DFT results

Calculations on Mg14ZnNiO16 (P4/mmm) with r²SCAN+U yield a minimum magnesium–oxygen bond distance d_min of 2.08 Å, a minimum nickel–oxygen bond distance d_min of 2.10 Å and a minimum zinc–oxygen bond distance d_min of 2.10 Å.